{"compound": "Sc4RhCu2In", "space_group": "R-3m", "system": "sheared by +3% between the [0001] and [1-100] axes", "method": "PBEsol", "calculated energy band gap [eV]": 0.00}
{"compound": "Hf4Ta4MnFe7", "space_group": "P-43m", "method": "SevenNet-l3i5 (machine-learned potential)", "aggregate compressional wave velocity VP [km/s]": 4.223, "aggregate shear-wave velocity VS [km/s]": 1.508, "elastic-constant Debye temperature TD [K]": 207.7}
{"compound": "Ag8SbP2", "space_group": "C2/m", "method": "optPBE-vdW", "mean atomic volume [Å3/atom]": 19.6}
{"compound": "Pb7SSe4Te2", "space_group": "R-3m", "method": "PBEsol", "remark": "doubtful", "hole effective mass (harmonic mean over directions) [m₀]": 0.106}